Simulation summary

cubic Rh (metallic rhodium) in Fm-3m, free-standing (100) nanofilm (thickness 1.14 nm), conduction along [001] at 300 K, 6 atomic planes thick / RPBE on rescaled r2SCAN geometries (remark: not checked against measurements) / ballistic conductance per width (Fermi level shifted by -0.2 eV): 27.9 G₀/nm / ballistic conductance per width (Fermi level shifted by -0.1 eV): 28.2 G₀/nm / ballistic conductance per width (Fermi level shifted by +0.1 eV): 26.4 G₀/nm / ballistic conductance per width (Fermi level shifted by +0.2 eV): 27.4 G₀/nm
Nb in Im-3m, free-standing 1.17 nm thick (110) film, 5 atomic layers, 300 K, current along [1-1-1] / PBEsol + non-self-consistent spin-orbit coupling on rescaled r2SCAN geometries (remark: not checked against measurements) / ballistic conductance per width: 20.5 G₀/nm / ballistic conductance per cross-sectional area: 1.37 ×10¹⁵ S/m² / ratio to the bulk's ballistic conductance per area: 0.714 / ratio to the bulk's conductivity (at the same constant relaxation time): 0.591
Ir in Fm-3m, free-standing 1.11 nm thick (111) film, 5 atomic layers, with 7.8 Cl atoms/nm² adsorbed in an ordered layer on the top face, 300 K, current along [1-21] / RPBE on rescaled r2SCAN geometries (remark: not checked against measurements; the adsorbed atoms are so close that they probably repel and overlap) / ballistic conductance per width (Fermi level shifted by -0.2 eV): 21.4 G₀/nm / ballistic conductance per width (Fermi level shifted by -0.1 eV): 22.1 G₀/nm / ballistic conductance per width (Fermi level shifted by +0.1 eV): 20.4 G₀/nm / ballistic conductance per width (Fermi level shifted by +0.2 eV): 20.9 G₀/nm
hexagonal Ru (ruthenium metal) in P6_3/mmc, free-standing (0001) nanofilm (thickness 0.43 nm), conduction along [1-100] at 300 K, 2 atomic planes thick / PBEsol on rescaled r2SCAN geometries (remark: not checked against measurements) / ballistic conductance per width: 8.74 G₀/nm / ballistic conductance per cross-sectional area: 1.60 ×10¹⁵ S/m² / ratio to the bulk's ballistic conductance per area: 1.13 / ratio to the bulk's conductivity (at the same constant relaxation time): 0.805
cubic Mo (molybdenum) in Im-3m, free-standing (100) nanofilm (thickness 1.1 nm), slab of 7 atomic layers, ordered N adlayer (10.1 atoms/nm²) on the top surface, 300 K, transport along [011] / r²SCAN (remark: not checked against measurements; magnetic here, unlike the bulk, perhaps spuriously; another spin state competes) / ballistic conductance per width (Fermi level shifted by -0.2 eV): 11.1 G₀/nm / ballistic conductance per width (Fermi level shifted by -0.1 eV): 11.3 G₀/nm / ballistic conductance per width (Fermi level shifted by +0.1 eV): 11.7 G₀/nm / ballistic conductance per width (Fermi level shifted by +0.2 eV): 11.1 G₀/nm
MoSi2 in I4/mmm, free-standing 0.68 nm thick (110) film, 3 atomic layers, with 5.6 O atoms/nm² adsorbed in an ordered layer on the top face, 300 K, current along [1-10] / PBEsol on rescaled r2SCAN geometries (remark: not checked against measurements) / ballistic conductance per width: 4.02 G₀/nm / ballistic conductance per cross-sectional area: 0.460 ×10¹⁵ S/m² / ratio to the bulk's ballistic conductance per area: 3.78 / ratio to the bulk's conductivity (at the same constant relaxation time): 2.40 / ratio to the clean film's ballistic conductance (along the same crystal direction): 0.706
cubic RuAl (ruthenium aluminide) in Pm-3m, free-standing (100) nanofilm (thickness 0.75 nm), conduction along [011] at 300 K, ordered array of 5.6 oxygen adatoms per nm² on the upper face of 5 atomic layers ending in aluminum on both sides / r²SCAN (remark: not checked against measurements) / ballistic conductance per width (Fermi level shifted by -0.2 eV): 5.84 G₀/nm / ballistic conductance per width (Fermi level shifted by -0.1 eV): 5.85 G₀/nm / ballistic conductance per width (Fermi level shifted by +0.1 eV): 4.73 G₀/nm / ballistic conductance per width (Fermi level shifted by +0.2 eV): 4.12 G₀/nm
cubic Cu (copper) in Fm-3m, free-standing (111) nanofilm (thickness 0.21 nm), conduction along [1-21] at 300 K, thickness of 1 atomic plane / r²SCAN (remark: not checked against measurements) / ballistic conductance per width (Fermi level shifted by -0.2 eV): 3.18 G₀/nm / ballistic conductance per width (Fermi level shifted by -0.1 eV): 3.23 G₀/nm / ballistic conductance per width (Fermi level shifted by +0.1 eV): 3.31 G₀/nm / ballistic conductance per width (Fermi level shifted by +0.2 eV): 3.34 G₀/nm
cubic Pt (platinum) in Fm-3m, free-standing (110) nanofilm (thickness 0.42 nm), conduction along [001] at 300 K, 3 atomic planes thick / r2SCAN on rescaled PBEsol geometries (remark: not checked against measurements) / ballistic conductance per width (Fermi level shifted by -0.2 eV): 8.06 G₀/nm / ballistic conductance per width (Fermi level shifted by -0.1 eV): 8.50 G₀/nm / ballistic conductance per width (Fermi level shifted by +0.1 eV): 7.27 G₀/nm / ballistic conductance per width (Fermi level shifted by +0.2 eV): 6.82 G₀/nm
tetragonal CuAl2 (copper dialuminide) in I4/mcm, free-standing (110) nanofilm (thickness 0.99 nm), 9-layer slab, Al-terminated on both sides, outermost Al–Al interlayer spacing 1.35 Å before relaxation, ordered H adlayer on the top surface at 4.9 atoms/nm², transport along [001] at 300 K / r²SCAN (remark: not checked against measurements) / ballistic conductance per width: 8.76 G₀/nm / ballistic conductance per cross-sectional area: 0.687 ×10¹⁵ S/m² / ratio to the bulk's ballistic conductance per area: 0.616 / ratio to the bulk's conductivity (at the same constant relaxation time): 0.401 / ratio to the clean film's ballistic conductance (along the same crystal direction): 0.753
IrAl in Pm-3m, free-standing 1.82 nm thick (111) film, 21 atomic layers, both faces Al-terminated, 300 K, current along [1-21] / RPBE on rescaled r2SCAN geometries (remark: not checked against measurements) / ballistic conductance per width: 8.95 G₀/nm / ballistic conductance per cross-sectional area: 0.378 ×10¹⁵ S/m² / ratio to the bulk's ballistic conductance per area: 1.16 / ratio to the bulk's conductivity (at the same constant relaxation time): 0.926
NiSi in Pnma, free-standing 1.84 nm thick (010) film, 11 atomic layers, 300 K, current along [001] / PBEsol on rescaled r2SCAN geometries (remark: not checked against measurements) / ballistic conductance per width: 10.9 G₀/nm / ballistic conductance per cross-sectional area: 0.462 ×10¹⁵ S/m² / ratio to the bulk's ballistic conductance per area: 0.903 / ratio to the bulk's conductivity (at the same constant relaxation time): 0.635
Al in Fm-3m, free-standing 2.3 nm thick (111) film, 10 atomic layers, 300 K, current along [1-21] / RPBE on rescaled r2SCAN geometries (remark: not checked against measurements) / ballistic conductance per width: 34.6 G₀/nm / ballistic conductance per cross-sectional area: 1.14 ×10¹⁵ S/m² / ratio to the bulk's ballistic conductance per area: 0.771 / ratio to the bulk's conductivity (at the same constant relaxation time): 0.645
hexagonal WC (tungsten carbide) in P-6m2, free-standing (10-10) nanofilm (thickness 0.51 nm), 4 atomic layers thick, inequivalent surfaces, C termination on top, current in the [0001] direction at 300 K / r²SCAN (remark: not checked against measurements; magnetic here, unlike the bulk, perhaps spuriously; functionals differ widely on its moments) / ballistic conductance per width: 7.09 G₀/nm / ballistic conductance per cross-sectional area: 1.09 ×10¹⁵ S/m² / ratio to the bulk's ballistic conductance per area: 4.91 / ratio to the bulk's conductivity (at the same constant relaxation time): 3.73 / share of the ballistic conductance in the majority spin channel: 43 %
cubic NiAl (nickel monoaluminide) in Pm-3m, free-standing (100) nanofilm (thickness 1.29 nm), conduction along [010] at 300 K, ordered array of 6.1 nitrogen adatoms per nm² on the upper face of 9 atomic layers ending in aluminum on both sides / PBEsol on rescaled r2SCAN geometries (remark: not checked against measurements) / ballistic conductance per width (Fermi level shifted by -0.2 eV): 13.8 G₀/nm / ballistic conductance per width (Fermi level shifted by -0.1 eV): 13.3 G₀/nm / ballistic conductance per width (Fermi level shifted by +0.1 eV): 13.9 G₀/nm / ballistic conductance per width (Fermi level shifted by +0.2 eV): 14.7 G₀/nm
TaN in P-6m2, free-standing 1.88 nm thick (0001) film, 13 atomic layers, both faces Ta-terminated, 300 K, current along [11-20] / RPBE on rescaled r2SCAN geometries (remark: not checked against measurements; functionals differ widely on its moments) / ballistic conductance per width (Fermi level shifted by -0.2 eV): 11.4 G₀/nm / ballistic conductance per width (Fermi level shifted by -0.1 eV): 10.7 G₀/nm / ballistic conductance per width (Fermi level shifted by +0.1 eV): 7.24 G₀/nm / ballistic conductance per width (Fermi level shifted by +0.2 eV): 5.65 G₀/nm
CoSi in P213, free-standing 0.76 nm thick (111) film, 12 atomic layers, unlike faces with the top one Co-terminated and cut 0.71 Å above the next Si layer, 300 K, current along [1-21] / r²SCAN (remark: not checked against measurements; magnetic here, unlike the bulk, perhaps spuriously; functionals differ widely on its moments) / ballistic conductance per width (Fermi level shifted by -0.2 eV): 3.07 G₀/nm / ballistic conductance per width (Fermi level shifted by -0.1 eV): 2.50 G₀/nm / ballistic conductance per width (Fermi level shifted by +0.1 eV): 1.54 G₀/nm / ballistic conductance per width (Fermi level shifted by +0.2 eV): 1.88 G₀/nm
hexagonal MoP (molybdenum phosphide) in P-6m2, free-standing (10-10) nanofilm (thickness 1.12 nm), asymmetric slab of 8 atomic layers, ordered N adlayer of 9.7 atoms/nm² on the P-terminated top surface, T = 300 K, transport along [0001] / PBEsol on rescaled r2SCAN geometries (remark: not checked against measurements) / ballistic conductance per width (Fermi level shifted by -0.2 eV): 10.6 G₀/nm / ballistic conductance per width (Fermi level shifted by -0.1 eV): 10.5 G₀/nm / ballistic conductance per width (Fermi level shifted by +0.1 eV): 9.12 G₀/nm / ballistic conductance per width (Fermi level shifted by +0.2 eV): 8.96 G₀/nm
cubic W (tungsten) in Im-3m, free-standing (110) nanofilm (thickness 0.22 nm), conduction along [001] at 300 K, thickness of 1 atomic plane / PBEsol + non-self-consistent spin-orbit coupling on rescaled r2SCAN geometries (remark: not checked against measurements) / ballistic conductance per width (Fermi level shifted by -0.2 eV): 8.96 G₀/nm / ballistic conductance per width (Fermi level shifted by -0.1 eV): 9.13 G₀/nm / ballistic conductance per width (Fermi level shifted by +0.1 eV): 9.25 G₀/nm / ballistic conductance per width (Fermi level shifted by +0.2 eV): 9.17 G₀/nm
Os in P63/mmc, free-standing 3.09 nm thick (10-10) film, 26 atomic layers, both faces Os-terminated and cut 0.79 Å above the next layer, 300 K, current along [1-210] / PBEsol + non-self-consistent spin-orbit coupling on rescaled r2SCAN geometries (remark: not checked against measurements; functionals differ widely on its moments) / ballistic conductance per width (Fermi level shifted by -0.2 eV): 41.5 G₀/nm / ballistic conductance per width (Fermi level shifted by -0.1 eV): 41.4 G₀/nm / ballistic conductance per width (Fermi level shifted by +0.1 eV): 42.2 G₀/nm / ballistic conductance per width (Fermi level shifted by +0.2 eV): 41.7 G₀/nm
cubic Al3Sc (scandium trialuminide) in Pm-3m, free-standing (111) nanofilm (thickness 1.18 nm), conduction along [10-1] at 300 K, 5 atomic planes thick / RPBE on rescaled r2SCAN geometries (remark: not checked against measurements) / ballistic conductance per width: 5.28 G₀/nm / ballistic conductance per cross-sectional area: 0.342 ×10¹⁵ S/m² / ratio to the bulk's ballistic conductance per area: 0.610 / ratio to the bulk's conductivity (at the same constant relaxation time): 0.340
orthorhombic PtSi (platinum silicide) in Pnma, free-standing (001) nanofilm (thickness 0.6 nm), 8-atomic-layer slab, both surfaces Si-terminated, unrelaxed spacing of 0.66 Å to the subsurface Pt layer, T = 300 K, transport along [010] / RPBE on rescaled r2SCAN geometries (remark: not checked against measurements) / ballistic conductance per width: 6.66 G₀/nm / ballistic conductance per cross-sectional area: 0.857 ×10¹⁵ S/m² / ratio to the bulk's ballistic conductance per area: 2.02 / ratio to the bulk's conductivity (at the same constant relaxation time): 1.80
Ta in Im-3m, free-standing 1.16 nm thick (100) film, 7 atomic layers, 300 K, current along [011] / r²SCAN (remark: not checked against measurements) / ballistic conductance per width: 14.8 G₀/nm / ballistic conductance per cross-sectional area: 0.993 ×10¹⁵ S/m² / ratio to the bulk's ballistic conductance per area: 0.584 / ratio to the bulk's conductivity (at the same constant relaxation time): 0.467
hexagonal Pd2Si (palladium silicide) in P-62m, free-standing (0001) nanofilm (thickness 0.9 nm), 5-atomic-layer slab, Pd/Si-terminated on both sides with an as-cut spacing of 1.75 Å to the next Pd/Si layer, transport along [11-20] at 300 K / PBEsol on rescaled r2SCAN geometries (remark: not checked against measurements) / ballistic conductance per width (Fermi level shifted by -0.2 eV): 4.49 G₀/nm / ballistic conductance per width (Fermi level shifted by -0.1 eV): 3.37 G₀/nm / ballistic conductance per width (Fermi level shifted by +0.1 eV): 4.26 G₀/nm / ballistic conductance per width (Fermi level shifted by +0.2 eV): 4.48 G₀/nm